First-principles data

r²SCAN run on SnSe2 [I-42d], (110) surface, 13.4 Å film finished: E_vac − E_CBM = 4.76 eV; vs experiment: SnSe2 (P-3m1): electron affinity = 5.18 eV (n-type)
GGA-PBEsol run on Rh2O3(II)-type diindium trioxide (100), 12.0-Å-thick slab finished: E_vac − E_CBM = 4.95 eV; vs experiment: In2O3 (Ia-3): electron affinity = 4.5 eV
GGA-PBEsol run on In4GaP2As3 (11-20) [No. 160], 8.4-Å-thick slab finished: E_vac − E_CBM = 4.00 eV
DFT-LDA run on Na5LiC6 (010) [No. 44], 18.2-Å-thick slab finished: E_vac − E_CBM = 1.76 eV
GGA-PBEsol run on NaMgF3 [Pnma], (001) surface, 8.0 Å film finished: E_vac − E_CBM = 2.19 eV
PBEsol+SOC run on GaP (gallium monophosphide) [No. 166], (0001)-oriented surface, 6.4-Å-thick slab finished: E_vac − E_CBM = 3.29 eV; vs experiment: GaP (cubic, F-43m): electron affinity = 4 eV
r2SCAN+rVV10 run on SnPtSSe3 [No. 6], atomically thin sheet, thickness of 4 layers (remark: doubtful) finished: E_vac − E_CBM = 4.65 eV
GGA-PBE run on SiO2 (silicon(IV) oxide) [No. 82], (110)-oriented surface, 6.3-Å-thick slab finished: E_vac − E_CBM = 4.65 eV; vs experiment: SiO2 (phase not stated): electron affinity = 0.9 eV
GGA-PBEsol run on ilmenite-type magnesium metastannate (0001), 14.1-Å-thick slab finished: E_vac − E_CBM = 3.26 eV
r²SCAN run on PdPtF6 [R-3], (11-20) surface, 10.5 Å film finished: E_vac − E_CBM = 8.18 eV
DFT-LDA run on Si3GeSn2 [Imm2], (100) surface, 4.1 Å film, hydrogen-capped finished: E_vac − E_CBM = 3.51 eV
optB86b-vdW run on ordered SnS0.5Se0.5 (11-20) [No. 166], 4.1-Å-thick slab finished: E_vac − E_CBM = 3.74 eV
rSCAN run on BC8 germanium (110), 9.8 Å thick hydrogen-passivated film finished: E_vac − E_CBM = 4.40 eV
PBE0 run on tolbachite (copper dichloride), atomically thin sheet, layer count 1 finished: E_vac − E_CBM = 5.10 eV
AM05 run on ordered Ge0.4Si0.6 (001) [No. 12], 10.6 Å thick hydrogen-passivated film finished: E_vac − E_CBM = 3.46 eV
HSE run on Ga3Te2Se, atomically thin sheet finished: E_vac − E_CBM = 3.22 eV
GGA-PBE run on wurtzite lithium bromide (10-10), 7.2-Å-thick slab finished: E_vac − E_CBM = 2.11 eV
HSE03 run on cubic BAs [F-43m], (110) surface, 15.2 Å film finished: E_vac − E_CBM = 4.59 eV
r²SCAN run on InGaZnO4 (indium gallium zinc oxide) [No. 160], (11-20)-oriented surface, 8.4-Å-thick slab (remark: doubtful: the cell's symmetry or starting geometry may have kept it from a lower structure) finished: E_vac − E_CBM = 4.33 eV
HSE06@PBE run on rock-salt PbSe [Fm-3m], (001) surface, 15.5 Å film finished: E_vac − E_CBM = 3.67 eV; vs experiment: PbSe (Fm-3m): electron affinity = 4.2 eV
SCAN run on tetragonal strontium hafnium oxide (100), 5.8-Å-thick slab finished: E_vac − E_CBM = 1.51 eV
GGA-PBE run on CdGeN2 (cadmium germanium nitride) [No. 160], (11-20)-oriented surface, 10.0-Å-thick slab finished: E_vac − E_CBM = 5.00 eV
DFT-LDA run on NaYO2 (sodium yttrium oxide) [No. 166], (11-20)-oriented surface, 5.1-Å-thick slab finished: E_vac − E_CBM = 2.30 eV
GGA-PBEsol run on GaS (gallium monosulfide), V(Ga) (q = 0) in a sheet, 36-atom host supercell (remark: doubtful) finished: E_vac − E_CBM = 5.97 eV
HSE06@PBE run on SnSi2 (100) [No. 119], 8.3 Å thick hydrogen-passivated film finished: E_vac − E_CBM = 3.40 eV
PW91 run on LiAlO2 (lithium aluminium oxide) [No. 92], (001)-oriented surface, 6.3-Å-thick slab finished: E_vac − E_CBM = 2.58 eV
GGA-PBEsol run on Cs2AuCuO2 (010) [No. 12], 11.6-Å-thick slab finished: E_vac − E_CBM = 1.48 eV
HSE06@PBE run on MoSeTe [No. 164], atomically thin sheet, thickness of 2 layers finished: E_vac − E_CBM = 4.06 eV
LAK run on YScInN3, (010) surface slab, film thickness ~7 Å, plane indexed on the ordered lattice, Lu replacing the outermost Y atoms finished: E_vac − E_CBM = 2.58 eV
DFT-LDA run on bridgmanite (MgSiO3) [Pnma], (001) surface, 4.8 Å film finished: E_vac − E_CBM = 2.90 eV
PBE0@PBE run on gamma-phosphorus(V) nitride (100), 5.2-Å-thick slab finished: E_vac − E_CBM = 4.10 eV
r²SCAN run on ordered Cd0.8Hg0.2Te (100) [No. 44], 4.6-Å-thick slab finished: E_vac − E_CBM = 3.31 eV